First-principles data

Task: estimate the rev-vdW-DF2 result for the decomposition of CH3OH* to CH2OH* + H* over Ru(0001) in the presence of coadsorbed cyclopentadienyl (Cp) at 1.3 nm⁻² (slab cell with a surface area of 1.59 nm²) (remark: not checked against measurements).
Answer: reaction energy at infinite separation of the adsorbed species -0.27 eV

Q: What does PBE0-D3(BJ) on r2SCAN+rVV10 geometries give for the reaction Si-Si + H2S → Si-SH + H-Si of one molecule with one Si-Si bond in non-crystalline SiC hydrogenated to 42 at.% H (cell formula Si40C44H60) (at one 2.21 Å bond picked for a low transition state, with the attacked Si bonded to 1 H, 2 C and 1 Si, and the leaving Si to 3 C and 1 Si at angles of 88°, 100° and 115° to the bond) (remark: the same calculation in r2SCAN+rVV10 missed its lab check on reaction energies; the glass is a bond-switching model; other bonds change too; the attacked bond doesn't fully break)?
A: The product-state energy with the free molecule plus empty glass as the zero of energy (negative = more stable) is 0.90 eV.

Q: What does RPBE//rev-vdW-DF2 give for the loss of one H atom from adsorbed CH3C(CH)C(CH)CH3 to the Al/Ru-terminated RuAl(110) surface, leaving CH3C(C)C(CH)CH3* and H* (remark: not checked against measurements)?
A: The reaction energy at infinite separation of the adsorbed species is -0.43 eV.

Task: estimate the optB88-vdW//rev-vdW-DF2 result for CH3CH2I* → CH2CH2I* + H* on Rh(111) already carrying 5.0 × 10¹⁴ I adatoms/cm² (slab cell with a surface area of 1.01 nm²) (remark: not checked against measurements; an adsorbed state may be short-lived).
Answer: reaction energy at infinite separation of the adsorbed species 0.71 eV

Task: estimate the r2SCAN+rVV10//rev-vdW-DF2 result for Ir(cyclo[CCH2CH2CHCHCH2CH2CH])(EtCp)* → Ir(EtCp)* + cyclo[CCH2CH2CHCHCH2CH2CH]* on Ir(100) (remark: this method puts whole depositions too far uphill; an adsorbate's ring lies on the surface, and has nearly left its metal).
Answer: reaction energy at infinite separation of the adsorbed species -0.27 eV

Task: estimate the optB88-vdW//rev-vdW-DF2 result for the surface reaction Ni(CO)3_ads → Ni(CO)2_ads + CO_ads on NiAl(100), Al termination (remark: this method puts whole depositions too far uphill).
Answer: reaction energy at infinite separation of the adsorbed species -1.47 eV

Task: estimate the rev-vdW-DF2 result for the reaction CH3CH2CH* → CH3CH2C* + H* on Al/Cu-terminated θ-CuAl2(101) (remark: not checked against measurements).
Answer: reaction energy at infinite separation of the adsorbed species 0.41 eV

Q: What does RPBE//r2SCAN+rVV10 give for the reaction BCl* → B* + Cl* (decomposition of an adsorbed fragment; the group's Cl moves to a surface Si atom that is two bonds from its site) bridging the two atoms of one dimer (Si and Si) on otherwise clean Si0.5Ge0.5(001)-(2×1) coherently strained to Si (−2.0% strain) (in-plane supercell area 2.36 nm²) (remark: not checked against measurements; one random arrangement of the alloy)?
A: The E_rxn is 0.48 eV.

Q: What does HSE06-D3(BJ)//r2SCAN+rVV10 give for the reaction GaCl2* + H* → GaCl* + HCl(g) (elimination from an adsorbed fragment; the group's Cl leaves with the other site's H) at two bonded surface atoms (Al-H and N-GaCl2) on otherwise clean AlN(10-10) (1.23 nm² cell) (remark: not checked against measurements; the surface rearranged as it relaxed)?
A: The E(separated products) − E(initial state) is 1.19 eV.

Task: estimate the r2SCAN+rVV10 result for the reaction Al-O + HBr → Al-Br + H-O of one molecule with one Al-O bond in Al2SiO5 in the amorphous state (mean value for 3 representative bonds) (remark: this method missed its lab check on reaction energies; a learned potential made the glass; the search is unsure in glasses with a metal; many such bonds gave no path; at some sites the attacked bond doesn't fully break; at some sites the search may have missed a lower form).
Answer: product-state energy with the free molecule plus empty glass as the zero of energy (negative = more stable) 1.21 eV

Q: What does optB88-vdW//rev-vdW-DF2 give for the reaction SiBr2N(CH3)2* → SiBrN(CH3)2* + Br* on Si/Ti-terminated C54-TiSi2(131) (axes a < b < c) (remark: not checked against measurements; a bond is so stretched that an adsorbate may be little more than its pieces; a pose with a barely broken bond is lower)?
A: The reaction energy at infinite separation of the adsorbed species is -0.56 eV.

Task: estimate the r2SCAN+rVV10//rev-vdW-DF2 result for the reaction cyclo[CH2CH2CHCHCH2CHCHCH]* → cyclo[CH2CH2CHCHCHCHCHCH]* + H* on Al/Cu-terminated η2-CuAl(001) (axes b < c < a) (remark: not checked against measurements).
Answer: reaction energy at infinite separation of the adsorbed species -0.09 eV

Task: estimate the r2SCAN+rVV10 result for the reaction SiH2CH3* → SiH(CH3)* + H* (decomposition of an adsorbed fragment; the group's H moves to a surface Ge atom that is bonded to its site, and its Si atom bonds to a surface Ge atom that is bonded to its site) at neighbouring atoms of two dimers in one row (Ge-SiH2CH3 and Ge-H) on otherwise clean Ge(001)-2×1 (2.56 nm² cell) (remark: not checked against measurements; the reference surface relaxed to a lower form).
Answer: reaction energy to the product, at the best site found -0.09 eV

Q: What does optB88-vdW//rev-vdW-DF2 give for SiBr3N(CH3)2* dissociation to SiBr2N(CH3)2* and Br* on Mo/Si-terminated t-MoSi2(110) (remark: not checked against measurements; an adsorbate has partly split)?
A: The reaction energy at infinite separation of the adsorbed species is -0.42 eV.

Q: What does HSE06-D3(BJ)//r2SCAN+rVV10 give for the etch step F2(g) → F (on the site's neighbour Si) + F (on the site's own Si), with the surface's Si-Si parted (the first reaction of F2 near the Si-Si back bond of (*Si)(*SiH)SiF2; once the site has reacted with 1 HF) on Si(110), with one H on each top Si atom (1.25 nm² cell) (remark: not checked against measurements)?
A: The E_rxn (product minus isolated reactants) is -7.34 eV.

Q: What does rev-vdW-DF2 give for the reaction SiH4* → SiH3* + H* on Si-terminated CoSi2(111) precovered with 1.3 iPr-amd per nm² (1.49 nm² cell, iPr-amd: N,N'-diisopropylacetamidinate) (remark: not checked against measurements)?
A: The reaction energy at infinite separation of the adsorbed species is -0.83 eV.